compound, case, method, remark, "vertical ionization energy from occupied level 43 (counted from the HOMO, degenerate levels as one) [eV]", "vertical ionization energy from occupied level 44 (counted from the HOMO, degenerate levels as one) [eV]", "vertical ionization energy from occupied level 45 (counted from the HOMO, degenerate levels as one) [eV]"
gaseous CuF(dmap), name: (1-dimethylamino-2-propoxo)fluorocopper, G0W0@ωB97X-D3(BJ)//ωB97X-D3(BJ), not checked against measurements, 29.3, 30.2, 33.3